{"compound": "InAg₃", "space_group": "P3̄m1, #164", "method": "rev-vdW-DF2", "remark": "doubtful: it includes the strain energy of another functional's geometry", "energy of formation [eV per atom]": 0.0}
{"compound": "Ge₂CO₂", "space_group": "I4̄m2, #119", "system": "ultrathin sheet, 5-layer", "method": "PBE0@PBE", "ionization potential [eV]": 8.7}
{"compound": "3C-SiC", "space_group": "F-43m", "system": "Ga substituting for Si, 1 in 27", "method": "HSE03", "remark": "doubtful", "net spin moment of the cell [μB]": 0.250, "largest spin moment on one atom [μB]": 0.023}
{"compound": "(112̄0) GaBNSb surface", "space_group": "R3m, #160", "system": "d_slab = 3.5 Å", "method": "PBEsol", "ionization potential [eV]": 4.9}
{"compound": "NiCo₂Fe₃", "space_group": "P4/mmm, #123", "system": "neutral iron antisite on the cobalt site, 24-atom simulation cell, with respect to the elemental phases", "method": "LDA", "defect formation energy [eV]": 0.0}
{"compound": "In9Al2GaTe3Se9", "space_group": "P31m", "method": "PBE+D3(BJ)", "hole mass (harmonic mean over directions) [m_e]": 0.164, "shear modulus (Hill average) [GPa]": 13.55, "Young's modulus (Hill average) [GPa]": 34.55, "highest zone-centre vibration of the computed cell [cm⁻¹]": 357.3, "energy of mixing from In3GaTeSe3 and In3AlTeSe3 in the P3m1 structure [meV/atom]": -0.652}
{"compound": "CuMgAs", "space_group": "P4/nmm, #129", "system": "nickel dopant on a copper site, sublattice concentration 1/8", "method": "vdW-DF-cx", "remark": "doubtful: it includes the strain energy of another functional's geometry", "substitution energy [eV]": -0.2}
{"compound": "L10 PdNi", "space_group": "P4/mmm, #123", "method": "r2SCAN", "remark": "doubtful: the cell and its end members may not have kept one structure", "energy of mixing from Ni and Pd in the Fm-3m structure [meV/atom]": 26.90}
{"compound": "MoTiN₂", "space_group": "P3m1, #156", "method": "LDA", "density of states within about 0.4 eV of the Fermi level [states/eV per atom]": 0.503}
{"compound": "(010) VTaO₅ surface", "space_group": "P2₁/m, #11", "system": "d_slab = 5.6 Å", "method": "HSE06", "calculated smallest direct gap [eV]": 3.672}
{"compound": "In₂Zn₂MgO₆", "space_group": "R3m, #160", "method": "PBEsol", "energy of formation [eV per atom]": -1.7}
{"compound": "ordered Sn₀.₅Ge₀.₅C", "system": "ultrathin sheet", "method": "PBEsol", "mean in-plane Young's modulus of the sheet [N/m]": 117.0}
{"compound": "ScCuSi", "space_group": "P-62m", "system": "(10-10) surface, 16.4 Å film", "method": "PW91", "remark": "doubtful: it includes the strain energy of another functional's geometry", "surface energy [J/m²]": 1.9}
{"compound": "NbTe₄", "space_group": "P4/mcc, #124", "method": "PBEsol", "highest zone-centre vibration of the computed cell [cm⁻¹]": 227.1}
{"compound": "AlInPAs", "space_group": "Cc, #9", "system": "neutral aluminum antisite on the arsenic site, 32 atoms/cell", "method": "PBEsol", "remark": "doubtful: the moment doesn't fit the electron count, so bands are partly filled on this k-mesh", "net spin moment of the cell [μB]": 0.936, "largest spin moment on one atom [μB]": 0.085}
{"compound": "ZnCaC₂O₆", "space_group": "R3̄, #148", "method": "PBEsol", "static permittivity": 10}